compound & case & functional & remark & net Rh atom uptake per ALD cycle at 400 °C [atoms/nm²] \\
\hline
RhCp(CO)2 + H2 thermal ALD of Rh on an Rh(111) substrate & doses: 10 Pa for 2 s then 100 Pa for 10 s, with 5 s purges & a mean-field microkinetic model on optB88-vdW//rev-vdW-DF2 (worse than guessing on published processes) & this model missed its lab check; the model has no sink for the precursor's carbon, so any that stays limits growth; self-limited growth & 4.4 \\